r2SCAN gives CuIr₂Mg₆ (P3̄m1) a computed E_gap with SO coupling of 0.00 eV. r2SCAN gives Fe₂MnTaC (P4/mmm) a number of electrons in occupied 5d states per Ta atom of 3.9, a barycentre of the filled part of the Ta 5d band referenced to the Fermi energy of -2.92 eV, a number of electrons in occupied 3d states per Mn atom of 5.8, a barycentre of the filled part of the Mn 3d band referenced to the Fermi energy of -2.30 eV, a number of electrons in occupied 3d states per Fe atom of 6.7 and a barycentre of the filled part of the Fe 3d band referenced to the Fermi energy of -2.81 eV. r2SCAN gives Zn₄MoZr (F4̄3m) a wavelength at the reflectance minimum of 740 nm and a reflectivity at the dip of 49 %. r2SCAN shifted to the HSE06 gap predicts that ZnSeO₄ (Cmcm) has a long-wavelength limit of the optical refractive index n_∞ of 1.82, a high-frequency relative permittivity of 3.32, a real refractive index (589 nm) of 1.85, a static electronic birefringence of 0.023, an optical anisotropy Δn (589 nm) of 0.020 and an Abbe's number of 43.